First-principles data

1. As1 Nb1 S2 (No. 164): DFT (r2SCAN) shear modulus 22 GPa, elastic modulus 55 GPa
2. O10 Ru2 Ta3 (No. 14): DFT (r2SCAN) shear modulus 93 GPa, elastic modulus 246 GPa
3. Ba8 Hf3 O24 Ta4 (No. 164): DFT (r2SCAN) shear modulus 76 GPa, elastic modulus 194 GPa
4. Cs2 Na1 Ta1 Te4 (No. 2): r²SCAN+rVV10 shear modulus 5 GPa, elastic modulus 12 GPa
5. Ni1 Rh3 (No. 194): DFT (r2SCAN) shear modulus 102 GPa, elastic modulus 269 GPa
6. Ga1 Si3 Zr2 (No. 38): DFT (r2SCAN) shear modulus 95 GPa, elastic modulus 228 GPa
7. HfGe (P21/m): DFT (r2SCAN) shear modulus 70 GPa, elastic modulus 179 GPa
8. Ag2 Ni1 Sn3 (No. 194): r²SCAN+rVV10 shear modulus 31 GPa, elastic modulus 84 GPa